First-principles data

At the RPBE + defect scattering theory level, Al2Y [Fd-3m] (remark: not checked against measurements; this defect holds the excess only below a site fraction of about 1e-11 at 400 °C) shows a residual resistivity per at.% of excess Y (dilute limit, with Al vacancy as the compensating defect) of 82.2 μΩ cm.